Calculated properties

formula  space group  case  method  remark  E_form [eV]
ZrTa2C3  No. 59  neutral Va_Ta center (site 1 of 2), 24-atom cell, chemical potentials of the pure elements  DFT (r2SCAN)  doubtful: it includes the strain energy of another functional's geometry  5.7
manganese (Mn)  No. 225  neutral C_i center, 27-atom cell, chemical potentials of the pure elements  DFT (LDA)  doubtful: it includes the strain energy of another functional's geometry  -1.0
LiPtF6  No. 148  neutral F_i center, 32-atom cell, chemical potentials of the pure elements  DFT (PBE)  -  1.2
MgCdAl4O8  No. 216  neutral Mg_Al center, 28-atom cell, chemical potentials of the pure elements  DFT (PBEsol)  -  3.2
ordered InSe0.5S0.5  No. 160  neutral In_i center, 28-atom cell, chemical potentials of the pure elements  rev-vdW-DF2  doubtful  1.6
CaCo2As2  No. 139  neutral Va_Co center, 25-atom cell, chemical potentials of the pure elements  RPBE  doubtful: it includes the strain energy of another functional's geometry  -0.1
gamma-germanium nitride  -  neutral Va_Ge center (4-fold site), Ge-rich limit, 28-atom supercell  PBE+D3  doubtful: it includes the strain energy of another functional's geometry  8.4
Al4HfZrC5  R3m  neutral Al vacancy (site 2 of 4), 33-atom cell, from the pure elements  RPBE  doubtful: it includes the strain energy of another functional's geometry  5.4
Pt3NiAl4  R3  neutral Ni vacancy, under -0.5% of biaxial strain in the (0001) plane ({111} on the underlying cubic axes), 32-atom cell, from the pure elements  MACE-MPA-0 (machine-learned potential)  -  1.1
orthorhombic Ba2SiO4  Pnma  neutral O vacancy (site 1 of 3), 28-atom cell, from the pure elements  r2SCAN+D4  -  6.2
ZrTaN2  No. 187  neutral C_i center, 36-atom cell, chemical potentials of the pure elements  DFT (PBEsol)  -  5.1
HfTi3O8  Pm  neutral O vacancy (site 6 of 8), 24-atom cell, from the pure elements  SevenNet-0 (machine-learned potential)  -  6.3
TlYS2  No. 166  neutral Cu_i center, 28-atom cell, chemical potentials of the pure elements  DFT (LDA)  doubtful: it includes the strain energy of another functional's geometry  1.2
Y3Pd4  No. 148  neutral Va_Pd center (site 1 of 3), Pd-rich limit, 28-atom supercell  DFT (PBEsol)  -  1.6
SrSnMoO6  No. 149  neutral Va_O center, 27-atom cell, chemical potentials of the pure elements  DFT (PBEsol)  -  3.8
Cd6S5Se  No. 156  neutral Li_i center, 36-atom cell, chemical potentials of the pure elements  DFT (PBE)  doubtful: it includes the strain energy of another functional's geometry  0.1
Ag3In  No. 164  neutral Va_Ag center (next to 9 Ag and 3 In), Ag-rich limit, 36-atom supercell  DFT (PBEsol)  -  0.8
Si3Ge2Sn  No. 156  neutral Va_Si center (next to 1 Si and 3 Sn), 24-atom cell, chemical potentials of the pure elements  PET-OMat-S (machine-learned potential)  -  1.4
LiNiAl2  No. 225  neutral Va_Li center, 32-atom cell, chemical potentials of the pure elements  AM05  doubtful: it includes the strain energy of another functional's geometry  0.5
ordered Mg0.25Zn0.75O  No. 25  neutral Va_Zn center (site 2 of 2), 32-atom cell, chemical potentials of the pure elements  DFT (PBE)  -  5.5
hafnium oxide (HfO2)  No. 137  neutral Hf_i center, O-rich limit, 48-atom supercell  MACE-MPA-0+D3(BJ) (machine-learned potential)  -  14.2
LaAu2  No. 74  neutral Va_Au center, La-rich limit, 24-atom supercell  PET-OMat-S (machine-learned potential)  -  0.0
θ-Al2O3  C2/m  neutral O vacancy (site 3 of 3), 30-atom cell, O-rich  DFT (PBE)  -  6.6
ZrBeSi  No. 63  neutral Be_Si center, 24-atom supercell, +0.75% in-plane biaxial strain, (10-10)-oriented in the ordered crystal's frame, pure-element reservoirs  PET-OMat-S+D3(BJ) (machine-learned potential)  -  1.6